Simulation summary

When the (100) surface of SrAuSi3 in I4mm (8.8 Å film) is calculated with PET-OMat-S (machine-learned potential), the γ_surf is 0.65 J m-2. We ran vdW-DF-C09 on the (100) tetragonal SrAgCoAs2 surface in P4/nmm (d_slab = 6.5 Å) (remark: doubtful: it includes the strain energy of another functional's geometry) and found that its γ_surf is 1.25 J m-2. When the (010) orthorhombic TaW3 surface in Cmmm (d_slab = 6.8 Å) is calculated with rev-vdW-DF2 (remark: doubtful: it includes the strain energy of another functional's geometry), the γ_surf is 3.49 J m-2. We ran SevenNet-l3i5 (machine-learned potential) on the (110) tetragonal PbBi surface in P4/mmm (d_slab = 7.3 Å) and found that its γ_surf is 0.26 J m-2. We ran PBEsol on the (010) orthorhombic MgScGe2 surface in Amm2 (d_slab = 4.0 Å) and found that its γ_surf is 1.27 J m-2. When the (11-20) surface of Li3AgPCl in R3m (10.6 Å film) is calculated with PBEsol, the γ_surf is 0.37 J m-2. We ran PET-OMat-S (machine-learned potential) on the (10-10) wurtzite AlSb surface (d_slab = 11.3 Å) and found that its γ_surf is 0.48 J m-2. When the (110) surface of MgIr2Si in Fm-3m (6.3 Å film) is calculated with SevenNet-l3i5 (machine-learned potential), the γ_surf is 1.15 J m-2. When the (110) surface of PtGa in P213 (6.9 Å film) is calculated with MACE-MPA-0 (machine-learned potential), the γ_surf is 0.96 J m-2. When the (001) cubic SnTe2 surface in Pa-3 (d_slab = 7.5 Å) is calculated with r2SCAN (remark: doubtful: it includes the strain energy of another functional's geometry), the γ_surf is 0.06 J m-2. We ran MEAM (force field) on the (111) face-centered cubic Ir surface (d_slab = 4.5 Å) and found that its γ_surf is 2.84 J m-2. We ran LDA on the (001) surface of CoPdSi2 in P21 (9.2 Å film) (remark: doubtful: it includes the strain energy of another functional's geometry) and found that its γ_surf is 1.79 J m-2.